transition-state theory on rev-vdW-DF2//r2SCAN+rVV10 (no better than guessing on published processes) gives the initial uptake of tricarbonyl(trimethylenemethane)ruthenium after the inhibitor N,N-dimethylaniline (100 Pa; a layer with a one-molecule gap in each cell wherever it stays) on bare Ru(0001) versus methylated amorphous SiO$_2$ (a model of SiOCH), with 2.8 Si-CH$_3$ and 1.4 OH per nm² (precursor supplied at 10 Pa) (remark: this method missed its lab check on sticking probabilities; first steps on ideal surfaces, not a film's selectivity; one patch of a glass that a learned potential made; the limits are for a further step that takes 1 s or no time; the slab may have a lower form; this approach missed its lab check on selectivity; uptake on Ru(0001) may be too high; uptake on SiOCH may be too low) a lower bound on the base-10 logarithm of the uptake rate on Ru(0001) relative to SiOCH at 250 °C of 9.9, a lower bound on the base-10 logarithm of the uptake rate on Ru(0001) relative to SiOCH at 350 °C of 9.0, an upper estimate of log10 of the uptake rate on Ru(0001) relative to SiOCH at 250 °C of 12.3 and an upper estimate of log10 of the uptake rate on Ru(0001) relative to SiOCH at 350 °C of 13.1.